MgZnO2 (Pmc21) with Ga on 3.12% of the Zn sites (6.6×10²⁰ cm⁻³), ordered alloy, periodic array of neutral dopants, at the undoped r2SCAN lattice, no spin-orbit coupling by LAK on r²SCAN geometries (remark: not checked against measurements) => dopant-induced VB edge shift (host-core reference) -0.009 eV, fraction of spectral weight preserved at the valence band edge 94 %, Ga character of the VBM 0.0 %, shift of the conduction band minimum on doping, referenced to the host atomic cores -0.063 eV, unfolded spectral weight of the conduction band minimum 99 %, proportion of the CBM wavefunction residing on Ga 2.3 %